Computed values

ZrSiO4 (I41/amd), Si vacancy
functional: HSE06
remark: v_Si(0) can rearrange into a lower defect; the host may rearrange around v_Si(0); v_Si can rearrange into a lower defect; shallow levels aren't counted
maximum stable defect charge q: 0 e

Ba4Ir3O10 (Cmce), (0 2 1) surface, Ba-terminated, with O beneath
functional: r²SCAN
workfunction: 3.28 eV

vanadium digermanide (VGe2) (P6222), dilute boron substituting for germanium
functional: r²SCAN
remark: with a chemical potential of 0.0 eV for the replaced atom
enthalpy of dissolution of the solute from its elemental form: 1.27 eV

Ba5SrO6 (C2/m), Ba migration by the vacancy mechanism, charge: 2, path: the easiest
functional: HSE06 on a learned potential's paths
migration energy: 1.26 eV

La6OsI10 (P-1), (0 1 0) surface, I-terminated, with I and LaI beneath
functional: r2SCAN+rVV10
displacement of surface iodine atoms away from the middle of the slab: -0.01 angstrom

hafnium oxide (HfO2), vacancy-mediated scandium diffusion on the hafnium sublattice, monoclinic, charge state -5
functional: RPA+ on r2SCAN's orbitals
remark: The guest and the vacancy have formal charges of one sign, so they may repel, and be kept together only by the definition; this method missed its lab check
migration barrier along [0 0 1]: 2.40 eV

gallium arsenide (GaAs), selenium substituting for arsenic neighboring boron substituting for gallium
functional: r²SCAN
remark: at or just beyond a band edge in HSE06
trap level E_t − E_v (+/0): 1.06 eV

BaCuScS3 (Cmcm), europium substituting for copper
functional: HSE06
remark: further charges may be stable
trap level E_t − E_v (2+/+): 0.25 eV
trap depth E_c − E_t (2+/+): 1.52 eV

C15 NpOs2, (1 1 1) surface, terminated by half a layer of Os, with Np beneath
functional: r²SCAN
workfunction: 2.97 eV

CaAgSb (Pnma), tin substituting for antimony
functional: HSE06
trap level E_t − E_v (0/-): 0.00 eV
trap depth E_c − E_t (0/-): 0.42 eV

ZnMo2O7 (P21), niobium substituting for molybdenum, 2a position with (x, y, z) = (0.39, 0.62, 0.34)
functional: DD-RSH-CAM
remark: further charges may be stable
trap level E_t − E_v (+/0): 3.31 eV
trap depth E_c − E_t (+/0): 3.75 eV
trap level E_t − E_v (0/-): 3.58 eV
trap depth E_c − E_t (0/-): 3.48 eV

Na3BP2 (P21/c), sodium self-interstitial
functional: DD-RSH-CAM
remark: further charges may be stable
trap level E_t − E_v (+/0): 2.73 eV
trap depth E_c − E_t (+/0): 0.54 eV

α-zinc thioaluminate, sulfur-on-zinc antisite defect, growth conditions most conducive to defect formation
functional: r2SCAN with HSE06 band edges
E_form (E_F at midgap): 1.88 eV

germanium ditelluride (GeTe2) (I-42d), (1 0 1) surface, terminated by half a layer of Te, with Te and Ge beneath, from the bulk band edges
functional: HSE06
VBM depth below vacuum: 5.03 eV

ZnP2N4 (R-3), (11-20) surface, ending in ZnP2 over 6 N
functional: r²SCAN
γ_surf: 1.94 J m⁻²

TiTaGaC (P63mc), (0001) surface, Ti-terminated, with C beneath
functional: r²SCAN
workfunction: 4.52 eV